Sn2Cd6Se5Te3 [Pm], on the lattice of Sn2Ge6Se5Te3
functional: DFT-LDA
calculated bandgap energy: 0.00 eV

ScCu2 [I4/mmm], (001)-plane biaxial strain: -1.6%
functional: PET-MAD-S 1.6 (machine-learned potential)
remark: without LO-TO splitting
highest optical phonon frequency at Γ: 253 cm^-1

ordered Ta0.5Nb0.5P [Imm2]
functional: GGA-PBE
d_max from Ta to its first coordination shell: 2.545 Å

LaBi2O4Cl [P4/mmm], under +1.5% shear between [110] and [001]
functional: r²SCAN
lowest zone-centre optic mode frequency (negative when imaginary): 51.79 cm^-1